sapphire (aluminum(III) oxide), C atom occupying an Al lattice site paired with a C atom occupying an Al lattice site, charge +3, spin 1/2, about C1 symmetry, nucleus: Al with 6 O at 1.83 to 2.00 Å, 1.89 Å from the atom with the most spin / r2SCAN on HSE06 geometries / ²⁷Al CQ -2.03 MHz / atomic spin population (Voronoi partitioning) -0.008 electrons
wurtzite AlN (P63mc), Li on Al's site next to Sc on Al's site, charge 0, spin 1, about Cs symmetry, nucleus: Al with 4 N at 1.87 to 1.91 Å, 1.91 Å from the atom with the most spin, mean of 2 alike / DD-PBE0 on HSE06 geometries / ²⁷Al CQ 5.87 MHz / atomic spin population (Voronoi partitioning) 0.002 electrons